Computed values

r²SCAN+U gives PaCr2NiO8 [I-4m2] a μ_Ni of -1.76 Bohr magnetons and a μ_Pa of 0.08 Bohr magnetons. r²SCAN+U gives Na2ZnMn2O6 [C2/m] a μ_Mn of 2.68 Bohr magnetons. r²SCAN+U predicts that CrPO4·H2O [C2/c] has a μ_Cr of 2.40 Bohr magnetons. r2SCAN gives AmAgZnP2 [P3m1] a μ_Am of 6.07 Bohr magnetons and a μ_Ag of -0.06 Bohr magnetons. r2SCAN gives AlPdSr2O6 [R-3m] a μ_Pd of 0.23 Bohr magnetons. r²SCAN+rVV10 gives C14H26CoO6 [P-1] a μ_Co of 2.56 Bohr magnetons. r2SCAN gives PdCoRe6 [P-6m2] a μ_Co of 0.41 Bohr magnetons. r²SCAN+U gives Li4Fe3SbP4O16 [P1] a μ_Sb of -0.10 Bohr magnetons. r2SCAN predicts that Cu2Pd3Rh [P4/mmm] has a μ_Rh of 1.14 Bohr magnetons. r2SCAN gives Rb4AcPa3O12 [Im-3m] a μ_Ac of 0.03 Bohr magnetons. r²SCAN+U+rVV10 predicts that CuTl3Rb3Cl8 [C2/m] has a μ_Cu of 0.65 Bohr magnetons. r²SCAN+U predicts that Am6NpO12 [R-3] has a μ_Np of 2.03 Bohr magnetons and a μ_Am of 5.23 Bohr magnetons. r2SCAN gives GaPd14Rh [Amm2] a μ_Rh of 1.04 Bohr magnetons. r2SCAN predicts that Al3Fe2Y [Cmcm] has a μ_Y of -0.08 Bohr magnetons and a μ_Fe of 2.11 Bohr magnetons. r2SCAN gives InCu2F8 [I422] a μ_Cu of 0.40 Bohr magnetons. r2SCAN predicts that Pt2IrFe5 [I4/mmm] has a μ_Ir of 0.83 Bohr magnetons and a μ_Pt of 0.45 Bohr magnetons. r²SCAN+rVV10 predicts that EuFrSiS4 [P212121] has a μ_Eu of 6.34 Bohr magnetons. r2SCAN predicts that Sc3CrFe8 [R3m] has a μ_Cr of -3.69 Bohr magnetons. r2SCAN predicts that HfU2Na2S6 [C2/m] has a μ_U of 2.46 Bohr magnetons and a μ_Hf of 0.14 Bohr magnetons. r2SCAN predicts that FeMn3 [Cmcm] has a μ_Fe of 2.41 Bohr magnetons. r2SCAN gives RuNiFeGe [F-43m] a μ_Fe of 3.10 Bohr magnetons, a μ_Ni of 0.41 Bohr magnetons and a μ_Ru of 0.56 Bohr magnetons. r2SCAN gives KHgPdF6 [C2] a μ_Pd of 0.62 Bohr magnetons. r2SCAN predicts that EuMoO4Cl [P-1] has a μ_Eu of 6.00 Bohr magnetons and a μ_Cl of -0.11 Bohr magnetons. r2SCAN predicts that MnCe8S17 [C2/m] has a μ_Mn of 3.53 Bohr magnetons.